According to harmonic transition-state theory on rev-vdW-DF2, the reaction acac* + CH3OH* → Hacac* + CH3O* on Ru(10-11) (Hacac: acetylacetone (enol), acac: acetylacetonate) (remark: this method missed its lab check on barriers) has a 200 °C forward rate constant per site at unit coverages, log10(k/s⁻¹) of 7.9, a 300 °C forward rate constant per site at unit coverages, log10(k/s⁻¹) of 8.7, a 400 °C forward rate constant per site at unit coverages, log10(k/s⁻¹) of 9.2 and a base-10 logarithm of the per-site reverse rate constant in s⁻¹ at 300 °C and unit coverages of 8.6.